Within HSE06 on r²SCAN+rVV10 geometries, the α-PbO2 form of TiO2 co-doped on the Ti sublattice with 1 La and 1 P per 8 formula units (lowest arrangement found, stress-free) (remark: the same calculation in r2SCAN+rVV10 missed its lab check; the rutile cell is partly reconstructed; the α-PbO2-type cell is probably only metastable; the α-PbO2-type cell is partly reconstructed; these methods wrongly put other TiO2 phases below rutile; the α-PbO2-type cell's phonons weren't tested) is found to have a ΔE_tot w.r.t. the rutile-type phase of -41.9 meV per formula unit.
the RP-type layered perovskite Sr5Ti4O13 ((001) film at +2% biaxial strain, space group Cmc21) was studied in HSE06 on r²SCAN+rVV10 geometries (remark: not checked against measurements), where its calculated energy gap equals 3.6 eV.